PBEsol run on Co2Ir3Y [Cmmm] (remark: doubtful: the cell and its end members may not have kept one structure) finished: energy of mixing from YCo5 and YIr5 in the P6/mmm structure = -44.26 meV/atom